Simulation summary

formula & case & functional & remark & result \\
\hline
SiH$_2$N(C(CH$_3$)(NCH$_3$))(CH$_3$)* on CoSi$_2$(111) (Si-terminated) & - & rev-vdW-DF2 & this method missed its lab check & energy of formation from CH$_4$(g), NH$_3$(g), SiH$_4$(g) and H$_2$(g) 1.95 eV \\
oxygen interstitial near the heterointerface of an amorphous HfO$_2$ film on amorphous In$_3$GaZn$_2$O$_8$ & 1.8 Å into the amorphous In3GaZn2O8 from interface 1, bonded to 1 Hf + 1 In + 1 O at charge +2, bonded to 2 Hf + 1 Zn at charge -2, Fermi level at the VBM of amorphous In3GaZn2O8, against O2 molecules & r²SCAN & one site in one model; not checked against measurements & formation energy for a defect charge of 0 0.67 eV \\